DFT results

At the r²SCAN level, CaYPS (space group R3m) shows a DOS effective mass md* of the conduction band of 0.91 m_e, a conduction-band effective DOS at 300 K of 2.2e+19 cm^-3, a ΔE to next CB of 3.02 eV, a mh* of 0.62 m_e, a density of states effective mass of holes of 0.97 m_e and a valence band effective density of states Nv at 300 K of 2.4e+19 cm^-3.